DFT results

TiN(111), with a full layer of O in the places of the next N, and H on one O in three, etch step *Ti + *OH + HF(g) → *Ti-F + H2O(g) (HF turning OH into H2O), A = 0.93 nm² per surface cell
functional: r2SCAN+rVV10
d_Ti-F (new bond, product): 2.13 Å